Computed values

Si_1 on monolayer MoS$_{2}$ was studied in r²SCAN+rVV10 (remark: functionals disagree on its spin), where its nearest S neighbor distance at the minimum-energy binding site equals 2.16 angstrom, its adatom z coordinate at its ground-state site, with the clean surface's topmost atom at z = 0 equals 2.17 angstrom, its net atomic charge from Bader analysis at the most stable site equals 0.57 e and its abs(μ$_{spin}$) on the adatom (Hirshfeld, lowest site) equals 1.15 μB.